Within hybrid DFT (HSE06), an In vacancy near the interface of Al2O3 on cation-terminated In0.5Ga0.5As(001) (9.3 Å into the In0.5Ga0.5As from interface 2, the lower cation-terminated (001) face of In0.5Ga0.5As against Al2O3, at a site bonded to 4 As, Fermi level at the VBM of In0.5Ga0.5As, against tetragonal In) (remark: one site in one model; a hybrid's energy for a metal is a doubtful reference; not checked against measurements) is found to have a defect formation energy E_f for q = -1 of 3.89 eV, a defect formation energy E_f for q = -2 of 4.24 eV and a defect formation energy E_f for q = -3 of 4.88 eV.
Ru/Si-terminated CsCl-type RuSi(110) precovered with 14.4 Si per nm², with Ru(C6H6) adsorbed (0.97 nm² cell) was studied in optB88-vdW//rev-vdW-DF2 (remark: the same calculation in rev-vdW-DF2 missed its lab check on clean surfaces; the surface itself rearranges), where its E_form (ref. Ru(s), CH4(g), H2(g)) equals 5.07 eV and its weakening of adsorption relative to the clean surface (positive if weaker) equals -0.70 eV.
Within rev-vdW-DF2, Ti(N(CH3)2)2Cp adsorbed on Si/Ti-terminated C54-TiSi2(131) (axes a < b < c) (remark: this method missed its lab check) is found to have an E_f (vs. Ti(s), CH4(g), NH3(g), H2(g)) of 4.44 eV.
Within rev-vdW-DF2, Al(CH3) adsorbed on Rh(100) (remark: this method missed its lab check) is found to have an E_form (ref. Al(s), CH4(g), H2(g)) of -1.75 eV.
Within DFT (r2SCAN), N replacing O near the interface of an amorphous Al2O3 layer on amorphous InGaZn4O7 (2.2 Å into the amorphous InGaZn4O7 from interface 1, at a site bonded to 4 Zn, Fermi level at the VBM of amorphous InGaZn4O7, against N2 molecules and O2 molecules) (remark: one site in one model; not checked against measurements) is found to have a defect formation energy E_f for q = +1 of 4.46 eV, a defect formation energy E_f for q = 0 of 4.53 eV and a defect formation energy E_f for q = -1 of 5.55 eV.
Within RPBE//rev-vdW-DF2, N adatom on Ir(211) already carrying 9.1 NH species/nm² (1.09 nm² cell) (remark: the same calculation in rev-vdW-DF2 missed its lab check on clean surfaces) is found to have an energy of formation from NH3(g) and H2(g) of 1.85 eV and a weakening of adsorption relative to the clean surface (positive if weaker) of 1.38 eV.
Ru(acac)(CO)2 adsorbed on Al/Ru-terminated RuAl(110) (acac: acetylacetonate) was studied in rev-vdW-DF2 (remark: this method missed its lab check), where its E_f (vs. Ru(s), CH4(g), H2O(g), H2(g)) equals 6.32 eV.
Ta(N(CH3)2) adsorbed on Al-terminated Al3Ta(110) precovered with 17.2 Al per nm² (1.4 nm² cell) was studied in rev-vdW-DF2 (remark: this method missed its lab check on clean surfaces; the surface itself rearranges; an adsorbed state may be short-lived), where its E_f (vs. Ta(s), CH4(g), NH3(g), H2(g)) equals 2.15 eV and its weakening of adsorption relative to the clean surface (positive if weaker) equals -0.31 eV.
Within hybrid DFT (HSE06), interstitial H near the interface of Hf0.5Zr0.5O2/SiO2 on Si(001) (0.7 Å into the amorphous SiO2 from interface 1, the upper (001) face of Si against SiO2, bonded to 2 Si at charge +1, bonded to 1 Si at charge -1, Fermi level at the VBM of Si, against H2 molecules) (remark: one site in one model; its rebonding leaves an atom further out short of a bond; not checked against measurements) is found to have a defect formation energy E_f for q = 0 of 1.31 eV.
C_i near the Al2O3/4H-SiC(0001) interface (0.6 Å into the amorphous Al2O3 from interface 2, the C face, (000-1), of 4H-SiC against Al2O3, bonded to 1 C + 1 O at charge +2, bonded to 1 Al + 1 C + 1 O at charge -4, Fermi level at the VBM of 4H-SiC, against graphite) was studied in DFT (r2SCAN) (remark: one site in one model; not checked against measurements), where its defect formation energy E_f for q = +2 equals 1.36 eV and its defect formation energy E_f for q = +1 equals 1.69 eV.
Within optB88-vdW//rev-vdW-DF2, a SiH3SiH2 adsorbate on Si-terminated TaSi2(10-12) bearing 7.9 Br atoms nm⁻² (1.53 nm² cell) (remark: the same calculation in rev-vdW-DF2 missed its lab check on clean surfaces; the surface itself rearranges; an adsorbed state may be short-lived; the layer has a lower arrangement that the search missed; may include a further rebuilding of the surface) is found to have an energy of formation from SiH4(g) and H2(g) of 0.58 eV.
Cl_i in a-In-Ga-O (In:Ga = 1:2) (at a site where it rests at charge -1 as a chloride ion, with Cl bonded to In at 2.50 Å, In at 2.77 Å, Fermi level at the conduction band minimum, against ½Cl2) was studied in DFT (r2SCAN) (remark: a learned potential made the glass; not checked against measurements; one site in one model; includes a lasting rearrangement of the glass), where its E^f (q = -1) equals -0.56 eV.
interstitial O near the interface of SiO2 on Si(001) (model 3) (2.4 Å into the amorphous SiO2 from interface 1, bonded to 2 Si at charge 0, bonded to 2 Si at charge -2, Fermi level at the VBM of Si, against O2 molecules) was studied in HISS (remark: one site in one model; its depth differs with its charge; not checked against measurements), where its defect formation energy E_f for q = -2 equals 3.24 eV.
Within rev-vdW-DF2, Pt(CH2CCH2)(ads) on Pt(111) (remark: this method missed its lab check) is found to have an E_form (ref. Pt(s), CH4(g), H2(g)) of 3.18 eV.
Within RPBE//rev-vdW-DF2, dmap adsorbed on Al-terminated NiAl(100) (dmap: 1-dimethylamino-2-propoxide) (remark: the same calculation in rev-vdW-DF2 missed its lab check) is found to have a formation energy with CH4(g), H2O(g), NH3(g) and H2(g) as reference species of 4.29 eV.
interstitial chlorine in amorphous indium gallium zinc oxide (In:Ga:Zn = 2:1:2) (at a site where it rests at charge -1 as a chloride ion, with Cl bonded to Zn at 2.36 Å, In at 2.58 Å, In at 2.83 Å, Fermi level at the conduction band minimum, against ½Cl2) was studied in hybrid DFT (HSE06) (remark: a learned potential made the glass; not checked against measurements; one site in one model; includes a lasting rearrangement of the glass), where its E^f (q = -1) equals -1.40 eV.
CH3CHC adsorbed on Al/Cu-terminated η2-CuAl(001) (axes b < c < a) was studied in optB88-vdW//rev-vdW-DF2 (remark: the same calculation in rev-vdW-DF2 missed its lab check), where its energy of formation from CH4(g) and H2(g) equals 3.05 eV.
an O vacancy near the interface of HfO2 on Ga-terminated GaAs(001) (5.7 Å into the amorphous HfO2 from interface 2, the lower cation-terminated (001) face of GaAs against HfO2, at a site bonded to 3 Hf, Fermi level at the VBM of GaAs, against O2 molecules) was studied in hybrid DFT (HSE06) (remark: one site in one model; not converged with the cell's size; not checked against measurements), where its defect formation energy E_f for q = +1 equals 3.74 eV.
Within DFT (r2SCAN), missing N atom near the interface of a HfO2 film on GaN(0001) (0.9 Å into the GaN from interface 2, the N face, (000-1), of GaN against HfO2, at a site bonded to 3 Ga + 1 Hf, Fermi level at the VBM of GaN, against N2 molecules) (remark: one site in one model; not checked against measurements) is found to have a defect formation energy E_f for q = +1 of 1.50 eV, a defect formation energy E_f for q = 0 of 3.68 eV, a defect formation energy E_f for q = -1 of 5.76 eV, a defect formation energy E_f for q = -2 of 8.86 eV and a defect formation energy E_f for q = -3 of 11.66 eV.
Hf(N(CH3)2)Cp(NH) adsorbed on Hf/N-terminated HfN(100) was studied in r2SCAN+rVV10//rev-vdW-DF2 (remark: the same calculation in rev-vdW-DF2 missed its lab check), where its E_f (vs. Hf(s), CH4(g), NH3(g), H2(g)) equals 3.21 eV.
Zn on Si's site near the interface of amorphous SiO2 on amorphous InGaZnO4 (model 2) (1.6 Å into the amorphous SiO2 from interface 2, at a site bonded to 4 O, Fermi level at the VBM of amorphous InGaZnO4, against hcp Zn and Si) was studied in DFT (r2SCAN) (remark: one site in one model; includes a wider rearrangement of the stack; not checked against measurements), where its defect formation energy E_f for q = -1 equals 8.21 eV.
interstitial H in the HfSiO4/Si(001) interface region (0.6 Å into the Si from interface 1, the upper (001) face of Si against HfSiO4, bonded to 1 O at charge +1, bonded to 2 Hf at charge -1, Fermi level at the VBM of Si, against H2 molecules) was studied in DFT (r2SCAN) (remark: one site in one model; its depth differs with its charge; not checked against measurements), where its defect formation energy E_f for q = +1 equals -0.08 eV and its defect formation energy E_f for q = -1 equals 1.61 eV.
C interstitial near the interface of SiO2 on both c-plane faces of 4H-SiC (model no. 3) (5.0 Å into the amorphous SiO2 from interface 2, the C face, (000-1), of 4H-SiC against SiO2, bonded to 1 O + 1 Si at charge +2, bonded to 1 O + 2 Si at charge -2, Fermi level at the VBM of 4H-SiC, against graphite) was studied in hybrid DFT (HSE06) (remark: one site in one model; includes a wider rearrangement of the stack; not checked against measurements), where its defect formation energy E_f for q = +1 equals 4.08 eV, its defect formation energy E_f for q = 0 equals 4.17 eV and its defect formation energy E_f for q = -1 equals 7.76 eV.
Within RPBE//rev-vdW-DF2, SiCl3 adsorbed on Ni-terminated δ-Ni2Si(100) (axes b < a < c) precovered with 13.4 Si per nm² (1.05 nm² cell) (remark: the same calculation in rev-vdW-DF2 missed its lab check on clean surfaces; the surface itself rearranges) is found to have a formation energy relative to HCl(g), SiH4(g) and H2(g) of -2.50 eV and a weakening of adsorption relative to the clean surface (positive if weaker) of 0.31 eV.
substitutional Cl at the O site in low-density amorphous InGaZnO4 (ρ = 4.75 g/cm³) (at an O site originally bonded to Zn at 2.06 Å, In at 2.07 Å, In at 2.09 Å, Fermi level at the conduction band minimum, against ½Cl2 and ½O2) was studied in DFT (r2SCAN) (remark: a learned potential made the glass; not checked against measurements; one site in one model; includes a lasting rearrangement of the glass), where its E^f (q = +1) equals 0.40 eV.
Within RPBE//rev-vdW-DF2, adsorbed OH on Mo(110) with preadsorbed CH2CHCHCH2 at 1.8 per nm² (1.12 nm² cell) (remark: the same calculation in rev-vdW-DF2 missed its lab check on clean surfaces; the layer has a lower arrangement that the search missed) is found to have an energy of formation from H2O(g) and H2(g) of -0.72 eV and a weakening of adsorption relative to the clean surface (positive if weaker) of 0.16 eV.
AlH(dmap) adsorbed on Al-terminated Ni2Al3(10-11) (dmap: 1-dimethylamino-2-propoxide) was studied in optB88-vdW//rev-vdW-DF2 (remark: the same calculation in rev-vdW-DF2 missed its lab check), where its E_form (ref. Al(s), CH4(g), H2O(g), NH3(g), H2(g)) equals 1.46 eV.
interstitial H near the a-La2O3/a-HfO2 interface (6.3 Å into the amorphous La2O3 from interface 2, bonded to 1 O at charge +1, bonded to 4 La at charge -1, Fermi level at the VBM of amorphous La2O3, against H2 molecules) was studied in hybrid DFT (HSE06) (remark: one site in one model; not checked against measurements), where its defect formation energy E_f for q = +1 equals -3.25 eV.
Al(CH3)3F on Al-terminated D0₂₃-ZrAl3(110) was studied in RPBE//rev-vdW-DF2 (remark: the same calculation in rev-vdW-DF2 missed its lab check), where its E_f (vs. Al(s), CH4(g), HF(g), H2(g)) equals 0.26 eV.
interstitial H in the GeO2/Ge(111) interface region (6.2 Å into the Ge from interface 1, bonded to 2 Ge at charge +1, bonded to 1 Ge at charge -1, Fermi level at the VBM of Ge, against H2 molecules) was studied in HISS (remark: one site in one model; not checked against measurements), where its defect formation energy E_f for q = +1 equals 1.11 eV, its defect formation energy E_f for q = 0 equals 1.81 eV and its defect formation energy E_f for q = -1 equals 2.17 eV.
SiH2CH3 adsorbed on Co/Si-terminated CoSi(100) precovered with 20.5 Co per nm² (1.17 nm² cell) was studied in r2SCAN+rVV10//rev-vdW-DF2 (remark: the same calculation in rev-vdW-DF2 missed its lab check on clean surfaces; the energy of spin polarization is rev-vdW-DF2's; an adsorbed state may be short-lived; the slab's lower magnetic state isn't used), where its formation energy relative to CH4(g), SiH4(g) and H2(g) equals -2.52 eV.
V_Al near the Al0.25Ga0.75N/GaN(0001) interface, with the Al0.25Ga0.75N pseudomorphic (1.6 Å into the Al0.25Ga0.75N from interface 1, the Ga face, (0001), of GaN against Al0.25Ga0.75N, at a site bonded to 4 N, Fermi level at the VBM of GaN, against fcc Al) was studied in hybrid DFT (HSE06) (remark: one site in one model; a hybrid's energy for a metal is a doubtful reference; not checked against measurements), where its defect formation energy E_f for q = 0 equals 9.70 eV, its defect formation energy E_f for q = -1 equals 11.13 eV, its defect formation energy E_f for q = -2 equals 12.92 eV and its defect formation energy E_f for q = -3 equals 15.04 eV.